DFT results

Calculations on the product complex of the gas-phase protolysis CoCp2 + HI → CoCpI + CpH (doublet) with ωB97X-D3(BJ) yield an interatomic distance R(Co-C) for the bond cleaved during the reaction of 2.12 Å, a Mayer bond index of the Co-C bond that the reaction cleaves of 1.05, an interatomic distance R(H-I) for the bond cleaved during the reaction of 5.21 Å, a Mayer bond index of the H-I bond that the reaction cleaves of 0.00, a r_Co–I (bond formed during the reaction) of 2.50 Å and a bond order (Mayer) of the Co–I bond formed on going from reactants to products of 0.96.